Simulation summary

dhcp Al, +2.25% (0001) biaxial strain by LDA => lowest optical phonon at the zone centre (negative if imaginary) 86.28 cm⁻¹
CoNi₃Hf₄ [No. 47] by PET-OMat-S (machine-learned potential) => lowest optical phonon at the zone centre (negative if imaginary) -66.96 cm⁻¹